Simulation summary

Calculations on Gd16O25 (R3) with r2SCAN yield a V/N of 15.4 Å³ per atom.